Computed values

According to DFT-r2SCAN, CsCl-type NiAl(100) (Al-term.) + 1 Si(ads) per cell (slab supercell with a 131 Å² surface area per side) has a mean Al-Si bond length between added atoms and substrate of 2.50 Å.